## Ti5Rh3 (space group P4/mmm)
r2SCAN results
position of the reflectivity dip: 390 nm
reflectance at the dip: 49 %

## La$_{6}$Ir$_{3}$Ag (space group P2$_{1}$/m, #11)
r2SCAN results
C$_{11}$: 69.8 GPa
C$_{12}$: 44.5 GPa
C$_{13}$: 38.2 GPa
C$_{22}$: 91.2 GPa
C$_{23}$: 41.8 GPa
C$_{33}$: 65.5 GPa

## Sc6Mg2ON (space group Fm-3m)
r2SCAN results
C$_{11}$: 167 GPa
C$_{12}$: 55.6 GPa
C$_{44}$: 83.9 GPa

## Na$_{3}$FeH$_{7}$ (space group P4$_{2}$/mnm, #136)
r2SCAN shifted to the HSE06 gap results
ordinary refractive index at 589 nm: 1.76
index of refraction along c at a wavelength of 589 nm: 1.78

## La$_{2}$Au$_{4}$Ga$_{3}$Sn (space group P-4m2, #115)
r2SCAN results
mean Bader charge on lanthanum atoms: 1.65 e
mean Bader charge on gold atoms: -1.12 e
mean Bader charge on gallium atoms: 0.29 e
mean Bader charge on tin atoms: 0.32 e

## PbH$_{2}$F$_{6}$ (space group C2/c, #15)
r2SCAN+rVV10 results
energy separation ΔE to the next valence band: 0.00 eV

## Nb2V3Mo3 (space group Immm)
r2SCAN results
Nb 4d orbital occupancy per atom: 4.3
E$_{F}$-referenced center of mass of the occupied Nb 4d partial DOS: -1.90 eV
V 3d orbital occupancy per atom: 3.8
E$_{F}$-referenced center of mass of the occupied V 3d partial DOS: -1.53 eV
Mo 4d orbital occupancy per atom: 5.3
E$_{F}$-referenced center of mass of the occupied Mo 4d partial DOS: -2.06 eV

## La$_{2}$Au$_{2}$Si$_{3}$ (space group Cmcm, #63)
r2SCAN results
Fermi-level density of states: 0.24 per eV per atom

## CH$_{6}$ClNO (space group Pbcm, #57)
r2SCAN+rVV10 results
Bader volume averaged over C sites: 9.6 Å³
Bader volume averaged over H sites: 4.4 Å³
Bader volume averaged over O sites: 15.3 Å³
Bader volume averaged over N sites: 9.4 Å³
Bader volume averaged over Cl sites: 35.4 Å³

## In2AsP (space group P-4m2)
r2SCAN+rVV10 shifted to the HSE06 gap results
ordinary refractive index at 589 nm: 3.60
index of refraction along c at a wavelength of 589 nm: 3.59

## MgFe2(PO4)2 (space group C2/c)
r2SCAN+U shifted to the HSE06 gap results
RI (long-wavelength limit): 1.71
ε$_{∞}$: 2.92
real refractive index (589 nm): 1.73
double refraction at long wavelengths: 0.030
589 nm birefringence: 0.033
reciprocal dispersive power: 50

## Y$_{3}$AsO$_{7}$ (space group Cmcm, #63)
r2SCAN shifted to the HSE06 gap results
index of refraction for a-polarized light (589 nm): 1.97
index of refraction for b-polarized light (589 nm): 1.97
index of refraction along c at a wavelength of 589 nm: 1.98